First-principles data

isolated slab with 6 metal-atom layers built from bulk P42/nmc HfO2 in the (101) orientation, Y one cation layer below the outermost, 2 Y-for-Hf substitution and 1 missing O per 45 Å² cell, nothing adsorbed, axes of the 3.6 × 3.6 × 5.2 Å cell
functional: one-shot HSE06 on r2SCAN+rVV10 orbitals and geometries
remark: the same calculation in r2SCAN+rVV10 missed its lab check; the doped film is only metastable; the doped film is only metastable with the dopants in the middle
ΔE_seg of Y from the middle of the slab (favorable if < 0): -0.501 eV per Y

isolated slab with 6 metal-atom layers built from bulk ferroelectric Pca21 Hf0.5Zr0.5O2 in the (001) orientation, polar axis c, Hf and Zr in alternate planes, 1×2 cell, with 2 × (OH⁻ added on the positive face and H⁺ added on the negative face), doped with 2 Y for Hf and 1 O vacancy per 53 Å² cell, dopants in the outermost cation layer at the polarization's positive face
functional: PBEsol on r2SCAN+rVV10 geometries
remark: the same calculation in r2SCAN+rVV10 missed its lab check; includes a lasting rearrangement of the host; the doped film is only metastable with the dopants in the middle; includes a lasting rearrangement of the host with the dopants in the middle
ΔE_seg of Y from the middle of the slab (favorable if < 0): -0.206 eV per Y

freestanding (0001)-oriented α-Al2O3 (corundum structure, R-3c) film 7 cation layers thick, indexed on a 4.8 × 4.8 × 13.0 Å cell, 2×2 cell, bare, doped with 1 Y for Al per 78 Å² cell, dopants in the outermost cation layer
functional: LDA on r2SCAN+rVV10 geometries
remark: the same calculation in r2SCAN+rVV10 missed its lab check
ΔE_seg of Y from the middle of the slab (favorable if < 0): -1.863 eV per Y